DFT results

HSE06@PBE run on orthorhombic magnesium silicon nitride(010) slab [Pna2₁, #33], 12.9 Å slab finished: ionization energy = 6.37 eV
GGA-PBEsol run on orthorhombic GeSi₃Sn₂(100) slab [Imm2, #44], film thickness: 4.1 Å, termination: H finished: ionization energy = 4.85 eV
r²SCAN run on CdZn4S5 [R3m], (11-20) surface, 5.8 Å film finished: ionization energy = 6.20 eV
PBE+D3(BJ) run on rhombohedral Bi₂SSe₂ [R3̄m, #166], sheet, 1 layer thick finished: ionization energy = 5.94 eV
GGA-PBEsol run on hafnium(IV) oxide (HfO₂), (101) film, ~9 Å thick finished: ionization energy = 6.81 eV
GGA-PBE run on wurtzite SiGe [P63mc], (10-10) surface, 10.3 Å film, hydrogen-capped finished: ionization energy = 4.44 eV
MS2 run on monoclinic ordered In₀.₂₅Ga₀.₇₅Se [Cm, #8], sheet, 2 layers thick (remark: doubtful) finished: ionization energy = 5.81 eV
GGA-PBE run on rhombohedral B₂NP(112̄0) slab [R3m, #160], 5.8 Å slab finished: ionization energy = 5.38 eV
DFT-LDA run on Al2NP [P3m1], (11-20) surface, 5.2 Å film finished: ionization energy = 5.49 eV
r²SCAN+D3(BJ)-ATM run on GaAlInP3 [P3m1], (11-20) surface, 9.9 Å film finished: ionization energy = 5.61 eV
LAK run on monoclinic AgHfRbTe₃(010) slab [P2₁/m, #11], 12.5 Å slab finished: ionization energy = 4.79 eV
r²SCAN+rVV10 run on orthorhombic ordered Sn₀.₅Ge₀.₅N(010) slab [Ima2, #46], 11.5 Å slab finished: ionization energy = 4.54 eV
HSE06@PBE run on 1T-HfS2 [P-3m1], sheet, 1 layer finished: ionization energy = 6.89 eV
HSE06@PBE run on InGaO3, (100) film, about 13 Å thick (on the ordered crystal's own axes), with Al for the outermost In finished: ionization energy = 7.88 eV
GGA-PBEsol run on zincblende indium monophosphide(110) slab [F4̄3m, #216], 8.4 Å slab finished: ionization energy = 5.25 eV; vs experimental value: ionisation energy 5.68 eV (single crystal, (110) face, photoelectric threshold)
GGA-PBEsol run on AgInTe2 [R3m], (11-20) surface, 9.2 Å film finished: ionization energy = 5.04 eV